First-principles data

Within the relaxation of a second structure type (r2SCAN), chalcopyrite MgSiAs2 is found to have a DFT band gap in the α-NaFeO2-type structure of 0.00 eV.
Within the relaxation of a second structure type (r2SCAN), chalcopyrite ZnSnAs2 is found to have a DFT band gap in the α-NaFeO2-type structure of 0.00 eV.